- Sb2NiCS2 (Cm): DFT (r2SCAN) density of states N(E) averaged over approximately E_F ± 0.4 eV 0.501 states/eV per atom
- Ti2Ga (Cmcm), Mo_{Ti} (next to 4 Ga and 8 Ti), on 1 of 24 sublattice sites: DFT (r2SCAN) density of states N(E) averaged over approximately E_F ± 0.4 eV 0.896 states/eV per atom
- Nb3GaC2 (P63/mmc), Hf_{Nb} (3-fold site), on 1 of 24 sublattice sites: hybrid DFT (HSE06) density of states N(E) averaged over approximately E_F ± 0.4 eV 0.234 states/eV per atom
- W4Mo5 (I4/mmm), vanadium substituting for W, 8.33% V substitution: hybrid DFT (HSE06) density of states N(E) averaged over approximately E_F ± 0.4 eV 0.442 states/eV per atom